First-principles data

| Compound | System | Theory | Remark | Result |
|---|---|---|---|---|
| bare tetragonal SrTiO3(001), SrO-ended | ordered monolayer of the sulfonic acid C12H26O3S (R-SO3H → RSO3* + H*, R = dodecyl, H* on a surface anion), 4.95 molecules per nm², 3 per cell | BEEF-vdW on rev-vdW-DF2 geometries | not checked against measurements | monolayer formation energy per molecule from the uncoated substrate and the vapor (negative values favorable) -2.95 eV |
| bare monoclinic ZrO2(-111) | ordered monolayer of the amine C6H7N (R-NH2 → RNH2*, R = phenyl), 4.51 molecules per nm², 2 per cell | optB88-vdW on rev-vdW-DF2 geometries | not checked against measurements | monolayer formation energy per molecule from the uncoated substrate and the vapor (negative values favorable) -1.40 eV |
| (0001) face of α-quartz (SiO2) carrying 9.7 geminal silanol groups per square nanometre | ordered monolayer of the aminosilane C11H19NSi (O-H* + R-SiMe2(NMe2) → O-SiMe2R* + HNMe2, R = benzyl), 2.44 molecules per nm², 2 per cell | BEEF-vdW on rev-vdW-DF2 geometries | not checked against measurements | monolayer formation energy per molecule from the uncoated substrate and the vapor (negative values favorable) -0.81 eV |
| clean Ag(111) single-crystal surface | ordered monolayer of the alcohol C10H5F17O (R-OH → RO* + ½ H2, R = 1H,1H,2H,2H-perfluorodecyl), 2.32 molecules per nm², 1 per cell | optB88-vdW on rev-vdW-DF2 geometries | not checked against measurements | monolayer formation energy per molecule from the uncoated substrate and the vapor (negative values favorable) -0.94 eV |
| unmodified RuAl (110) surface | ordered monolayer of the carboxylic acid C11H5F17O2 (R-COOH → RCOO* + ½ H2, R = 1H,1H,2H,2H-perfluorodecyl), 3.19 molecules per nm², 2 per cell | rev-vdW-DF2 | not checked against measurements; r2SCAN+rVV10's magnetism here may be an artefact | monolayer formation energy per molecule from the uncoated substrate and the vapor (negative values favorable) -1.94 eV; reaction energy per unit area relative to the uncoated surface and gas-phase molecules (negative = favorable) -6.2 eV/nm²; bare-surface work function Φ0 4.97 eV |
| clean Al(111) single-crystal surface | ordered monolayer of the alcohol C4H10O (R-OH → RO* + ½ H2, R = butyl), 4.84 molecules per nm², 1 per cell | BEEF-vdW on rev-vdW-DF2 geometries | not checked against measurements; a thicker slab binds a little more weakly | monolayer formation energy per molecule from the uncoated substrate and the vapor (negative values favorable) -1.13 eV |
| bare Ni(111) | ordered monolayer of the carboxylic acid C12H25NO2 (R-COOH → RCOO* + ½ H2, R = 11-aminoundecyl), 3.85 molecules per nm², 1 per cell | BEEF-vdW on rev-vdW-DF2 geometries | not checked against measurements | monolayer formation energy per molecule from the uncoated substrate and the vapor (negative values favorable) -1.41 eV; bare-surface work function Φ0 5.28 eV |
| clean α-Al2O3(1-102) surface | ordered monolayer of the alcohol C4H10O (R-OH → RO* + H*, R = butyl, H* on a surface anion), 4.11 molecules per nm², 1 per cell | optB88-vdW on rev-vdW-DF2 geometries | not checked against measurements | monolayer formation energy per molecule from the uncoated substrate and the vapor (negative values favorable) -2.25 eV |
| bare wurtzite ZnO(10-10) | ordered monolayer of the thiol C11H25NS (R-SH → RS* + H*, R = 11-aminoundecyl, H* on a surface anion), 2.98 molecules per nm², 1 per cell | r2SCAN+rVV10 on rev-vdW-DF2 geometries | not checked against measurements | monolayer formation energy per molecule from the uncoated substrate and the vapor (negative values favorable) -3.04 eV |
| bare GeO2(110) in the rutile structure | ordered monolayer of the sulfonic acid C8H18O3S (R-SO3H → RSO3* + H*, R = octyl, H* on a surface anion), 2.8 molecules per nm², 1 per cell | rev-vdW-DF2 | not checked against measurements; sensitive to the slab's thickness | monolayer formation energy per molecule from the uncoated substrate and the vapor (negative values favorable) -2.87 eV; reaction energy per unit area relative to the uncoated surface and gas-phase molecules (negative = favorable) -8.0 eV/nm² |
| bare monoclinic HfO2(001) substrate | ordered monolayer of the carboxylic acid C7H5F9O2 (R-COOH → RCOO* + H*, R = 1H,1H,2H,2H-perfluorohexyl, H* on a surface anion), 2.53 molecules per nm², 2 per cell | r2SCAN+rVV10 on rev-vdW-DF2 geometries | not checked against measurements; the surface may rebuild to a lower form; includes a rearrangement of the surface | monolayer formation energy per molecule from the uncoated substrate and the vapor (negative values favorable) -3.52 eV |
| clean Pt(111) single-crystal surface | ordered monolayer of the carboxylic acid C19H38O2 (R-COOH → RCOO* + ½ H2, R = octadecyl), 3.75 molecules per nm², 1 per cell | rev-vdW-DF2 | not checked against measurements | monolayer formation energy per molecule from the uncoated substrate and the vapor (negative values favorable) -1.66 eV; reaction energy per unit area relative to the uncoated surface and gas-phase molecules (negative = favorable) -6.2 eV/nm²; bare-surface work function Φ0 5.99 eV |